Computed values

At the r²SCAN level, a (001)-oriented cubic ZnAu surface [P2₁3, No. 198] (10.0 Å thick) shows a mean nearest-neighbour distance of 2.587 Å, a z_max − z_min of the slab's atomic positions of 8.210 Å and a smallest interatomic separation of 2.562 Å. At the mBEEF level, a neutral titanium vacancy (site 3 of 3) in rhombohedral Ti₃LiO₆ [R3, No. 146] (pure-element reservoirs, 40-atom supercell) (remark: doubtful: it includes the strain energy of another functional's geometry) shows a ΔEf of 2.57 eV. At the DFT-LDA level, a neutral Ta vacancy in TaWCr2 [Fm-3m] (32-atom cell, from the pure elements) (remark: doubtful: it includes the strain energy of another functional's geometry) shows a ΔEf of 5.18 eV. At the HSE level, a neutral O interstitial in LaFe3Ge2 [P63/mmc] (36-atom cell) (remark: doubtful) shows a net magnetic moment of the simulation cell (spin only) of 47.94 Bohr magnetons. According to DFT-LDA, the (010) surface of InAl3P3As [Cm] (7.9 Å film) has an electron affinity χ of 4.33 eV. According to DFT-LDA, a neutral Hf-on-Nb antisite in HfNbTe4 [P-3m1] (24-atom cell) has a density of states N(E) averaged over approximately EF ± 0.4 eV of 0.477 states/eV per atom. At the GGA-PBEsol level, a (11-20)-oriented rhombohedral Sn₂Pb₃S₂Se₃ surface [R3m, No. 160] (8.4 Å thick) (remark: doubtful: the cells may differ in a second way, such as a distortion that only some of them made, so their differences needn't come from the stated change) shows an electron affinity χ of 3.60 eV. According to mBEEF, a neutral In-on-La antisite (next to 2 In and 10 La) in La7In [Fm-3m] (32-atom cell) has a density of states N(E) averaged over approximately EF ± 0.4 eV of 1.393 states/eV per atom. According to PBEsol+D3(BJ), a neutral phosphorus vacancy (site 1 of 2) in monoclinic In₆N₂P₃As [Cm, No. 8] (pure-element reservoirs, 36-atom supercell) (remark: doubtful: it includes the strain energy of another functional's geometry) has a ΔEf of 1.71 eV. According to EV93, a (11-20)-oriented rhombohedral HfZnN₂ surface [R-3m, No. 166] (13.2 Å thick) has an ionization potential (IP) of 3.75 eV. At the PET-OMat-S (machine-learned potential) level, the (010) surface of Ti4TaMn [C2/m] (8.9 Å film) shows a surface energy of 1.82 J/m2. According to r²SCAN, yttrium-site bismuth (next to 2 As and 4 Se) in tetragonal Y₄AsSe₃ [I4/mmm, No. 139] (substitution level 1/16) has a density of states N(E) averaged over approximately EF ± 0.4 eV of 0.390 states/eV per atom.